With r2SCAN meta-GGA, we obtain for interstitial H (charge -1; with two electrons trapped on metals) in Ga-Zn-O in the amorphous phase (Ga:Zn at. ratio 1:5) (remark: not checked against measurements; a learned potential made the glass; with the core hole its sign may differ; some sites may ionize in a larger cell; most sites include a lasting rearrangement of the glass; most sites are probably less stable than at charge +1) a 1σ spread of the initial-state O 1s core-level shift over 30 defect sites, each averaged over O within 4 Å of the defect excluding hydroxyl O, referenced to the same atoms without the defect of 0.10 eV.
With binary-encounter-Bethe (BEB) theory on G0W0 levels//ωB97X-D3(BJ), we obtain for gaseous WClBr3 (name: tribromochlorotungsten) (remark: not checked against measurements) a kiz (Maxwellian, Te = 2 eV) of 7.7e-16 m³/s, a kiz (Maxwellian, Te = 3 eV) of 5.9e-15 m³/s, a kiz (Maxwellian, Te = 5 eV) of 3.6e-14 m³/s and a kiz (Maxwellian, Te = 10 eV) of 1.7e-13 m³/s.
Calculations on gaseous MgCp(CF3) (name: (cyclopentadienyl)(trifluoromethyl)magnesium) with ωB97M-V//ωB97X-D3(BJ) yield an E(cation, optimized) − E(cation, neutral geometry) of -0.41 eV.
Calculations on the band of the Si-O stretch of OH bonded to Si (mixed with the bend of OH bonded to Si; motion of the slab's own bonds; the lower in wavenumber of 2 such; 2 modes per cell) at the reacting site before the step B-O-H* + Hf(NMe2)4 → B-O-Hf(NMe2)3* + HNMe2 (earlier: BCl3 binds at O-H and loses Cl as HCl, then H2O replaces the grafted group's Cl with OH, releasing HCl (twice)) on α-cristobalite SiO2(101) with 4.9 single silanols per nm² (1.6 nm² cell) with DFT (PBEsol) (remark: not checked against measurements; rough, from few k-points) yield an infrared band strength per cell, summed over the two in-plane axes of 71 km/mol.
With DFT-LDA, we obtain for gallium and gadolinium co-doped AlN, rocksalt phase, at 12.5% and 12.5% of the cation sites, respectively (zero pressure, one Al36Ga6Gd6N48 SQS) (remark: the same calculation in r2SCAN+rVV10 missed its lab check) a relative energy with respect to the wurtzite phase of 343.5 meV per formula unit.
Calculations on the band of the skeletal bend at N bonded to two C and two Ir (mixed with the skeletal bend at Ir bonded to 9 Ir and N; the 3rd highest in wavenumber of 3 such; one mode per cell) at the reacting site before the step NMe2* + H* → HNMe2 (earlier: HNMe2 dissociates at a bond to H) on bare Ir(111) (1.0 nm² cell) with rev-vdW-DF2 (remark: such values missed their lab check in r2SCAN+rVV10) yield a band position (harmonic approximation) of 326 1/cm.
Calculations on a Cl atom (bonded to Zr, and to Ga of the surface; one of 4 alike) of intact adsorbed ZrCl4 on bare (10-10) face of GaN (areal coverage of 1.01 per square nanometer) with r2SCAN on r2SCAN+rVV10 geometries yield a ground-state Bader charge of Cl of -0.65 e, a Bader charge on Cl in the core-hole state, including the charge of the hole of 0.03 e, a number of electrons gained by the adsorbate on core-hole formation from Bader analysis, which overestimates the charge transfer of 0.28 and a difference between the highest and lowest initial-state Cl 2p3/2 shifts of like atoms of 0.16 eV.
With r2SCAN ΔSCF, we obtain for a Ti atom (bonded to 1 C at 2.12 Å, 4 Al at 2.80 to 3.05 Å and 4 Ti at 2.90 to 2.93 Å; 2.1 Å from the defect's centre; 4.1 Å into the electrode from the electrode's outer plane) at a C vacancy (2.0 Å into the electrode from the electrode's outer plane) in a stack of a-HfO2 between two Ti3AlC(001) contacts (remark: atoms' shifts narrowly missed their lab check; one small model of the interface; the stack's own moments are left out) a ΔEB(Ti 2p) relative to the same atom in the defect-free system of -0.23 eV.
With HISS, we obtain for an O vacancy near the interface of amorphous Al2O3 on β-Ga2O3(-201) (1.4 Å into the amorphous Al2O3 from interface 1, at a site bonded to 3 Al) (remark: one site in one model; a lower structure may be missing; the same calculation in HSE06 missed its lab check) a defect transition energy (+2/0) measured upward from the top of the β-Ga2O3 valence band of 4.63 eV.
Calculations on the gas-phase formation of RuBrCl3 and HCl from RuCl4 and HBr by protonolysis with ωB97X-D3(BJ) (remark: a ground state's spin is unsure) yield a distance between the newly bonded Ru and Br atoms in the first product of 2.30 angstrom, a first-product Mayer bond order for the newly created Ru–Br bond of 1.14 and a charge on Ru in the first product from Hirshfeld population analysis of 0.48 e.
Calculations on the gas-phase ligand exchange MoO2(acac)2 + Al(CH3)3 → MoO2(acac)(CH3) + Al(acac)(CH3)2 (acac: acetylacetonate) with transition-state theory with Eckart tunneling on PBE0-D3(BJ)//ωB97X-D3(BJ) (remark: not checked against measurements; overstated, as the saddle lies below the reactants) yield a log10 of the bimolecular rate constant in cm³/(molecule·s) at 100 °C (high-pressure limit) of -14.8, a log10 of the bimolecular rate constant in cm³/(molecule·s) at 200 °C (high-pressure limit) of -15.1, a log10 of the bimolecular rate constant in cm³/(molecule·s) at 300 °C (high-pressure limit) of -15.2 and a log10 of the bimolecular rate constant in cm³/(molecule·s) at 400 °C (high-pressure limit) of -15.3.
Calculations on the P-4m2 phase of InAlP2 in which carbon substitutes for 12.5% of the aluminum atoms (1.4×10²¹ dopants per cm³) (ordered alloy host, neutral periodic dopants, undoped r2SCAN lattice kept, Wyckoff site symmetry m, no SOC) with LAK on r2SCAN geometries (remark: not checked against measurements; another form is close in energy, and other methods may prefer it; the valence band edge is ill-defined) yield a theoretical mean energy of the minority-spin C p level in the gap above the valence band edge of 1.69 eV, a theoretical E_min − E_VBM of the minority-spin C p in-gap band of 1.57 eV, a theoretical top of the minority-spin C p level in the gap above the valence band edge of 1.75 eV, a fractional occupation of the minority-spin C p level within the gap of 0.0 % and an on-site C contribution to the minority-channel C p state in the forbidden gap of 34 %.